Simulation summary

Calculations on monoclinic CsBaAs$_3$ (C2/m, #12) with r²SCAN+rVV10 yield a mean atomic volume of 35 Å³ per atom.
Calculations on monoclinic La$_3$PdSn$_3$ (C2/m, #12) with r2SCAN yield a mean atomic volume of 29 Å³ per atom.
Calculations on hexagonal Mg$_2$Ni$_3$P (P6$_3$/mmc, #194) with r2SCAN yield a mean atomic volume of 13 Å³ per atom.
Calculations on Mg10Zn3Ga3 (P-62m) with r2SCAN yield a mean atomic volume of 20 Å³ per atom.